Simulation summary

Compound & Space group & System & Theory & Result \\
\hline
CaSnCl4 & C2/m & +1.2% biaxial strain in the (100) plane & rev-vdW-DF2 & E_strain 0.956 meV per atom; mean biaxial stress (tension positive) 0.553 GPa \\
GaAlBi2 & Pmm2 & biaxial ε∥ = -1.5%, (001) plane & PET-OMat-S (machine-learned potential) & E_strain 2.643 meV per atom; mean biaxial stress (tension positive) -0.858 GPa \\
La4NiPdN4 & Cmmm & +3.6% biaxial strain parallel to (001), zero out-of-plane strain & PET-OMat-S (machine-learned potential) & E_strain 33.44 meV per atom; mean biaxial stress (tension positive) 7.859 GPa \\
Pb7SSe5Te & R3m & ε = +3% along [0001], all other strain components zero & DFT-r2SCAN & E_strain 5.978 meV per atom; uniaxial normal stress (compression negative) 2.159 GPa \\
GeSi6C & Amm2 & uniaxial [001] strain of -1.5% & PET-MAD-S 1.6 (machine-learned potential) & E_strain 1.511 meV per atom; uniaxial normal stress (compression negative) -1.826 GPa \\
Cr6GaGe & Pm-3 & +1.2% biaxial strain in the (001) plane & MACE-MPA-0 (machine-learned potential) & E_strain 4.746 meV per atom; mean biaxial stress (tension positive) 5.145 GPa \\
In5As3S3 & Pmm2 & biaxial ε∥ = +2.4%, (010) plane & PET-MAD-S 1.6 (machine-learned potential) & E_strain 7.712 meV per atom; mean biaxial stress (tension positive) 1.776 GPa \\
C31H27NO & P1 & biaxial ε∥ = -1.2%, (100) plane & CHGNet 0.3.0+D3(BJ) (machine-learned potential) & E_strain 0.097 meV per atom; mean biaxial stress (tension positive) -0.121 GPa \\
AgAlO2 (silver aluminate) & P6_3/mmc & biaxial ε∥ = +1.2%, (11-20) plane & PET-OMAD-S (machine-learned potential) & E_strain 3.939 meV per atom; mean biaxial stress (tension positive) 4.695 GPa \\
TiPdGe & Pnma & biaxial ε∥ = -0.5%, (100) plane & MACE-MPA-0 (machine-learned potential) & E_strain 0.578 meV per atom; mean biaxial stress (tension positive) -1.190 GPa \\
Cs2PdHgBr6 & I4/mmm & uniaxial [100] strain of -2% & DFT-r2SCAN & E_strain 0.837 meV per atom; uniaxial normal stress (compression negative) -0.367 GPa \\
Cd2Be4Se3Te3 & P3m1 & +1.6% biaxial strain in the (0001) plane & DFT-PBEsol & E_strain 3.651 meV per atom; mean biaxial stress (tension positive) 1.633 GPa \\
AgCuIn2S4 & I-42m & shear strain of +1.12% between the [001] and [110] directions & PET-MAD-S 1.6 (machine-learned potential) & E_strain 0.212 meV per atom; shearing stress (τ) 0.275 GPa \\
Y2Ni4AlSi3 & P-4m2 & biaxial ε∥ = -0.8%, (001) plane & DFT-r2SCAN & E_strain 1.232 meV per atom; mean biaxial stress (tension positive) -1.613 GPa \\
hexagonal La2O3 & P-3m1 & +4.5% shear strain between [1-100] and [0001] & PET-MAD-S 1.6+D3(BJ) (machine-learned potential) & E_strain 5.851 meV per atom; shearing stress (τ) 2.616 GPa \\
MgHg5S2Te4 & P3m1 & +1.2% biaxial strain in the (0001) plane & DFT (LDA) & E_strain 2.099 meV per atom; mean biaxial stress (tension positive) 0.958 GPa \\